With TASK, we obtain for ZrSSe in P63mc an electron effective mass of 0.74 m_0.
Calculations on As2S2Se in R-3m (+0.75% biaxial strain in the (0001) plane) with rev-vdW-DF2 yield an electron effective mass of 0.16 m_0.